First-principles data

formula	space group	method	mean atomic volume [Å³ per atom]
VNbMoMn	P42/mmc	SevenNet-l3i5 (machine-learned potential)	14.7